First-principles data

## gas-phase reaction Zr(NMe2)4(CO) → Zr(NMe2)4 + CO
PBE0-D3(BJ) results
Zr-C bond length to the leaving ligand in the reactant: 2.590 Å
total Wiberg-Mayer bond index to the leaving ligand: 0.25
relaxed force constant of the bond that breaks: 26 N/m
atoms-in-molecules (AIM) charge on the leaving ligand in the reactant: -0.08 e
D_e (frozen fragment geometries): 37 kJ mol⁻¹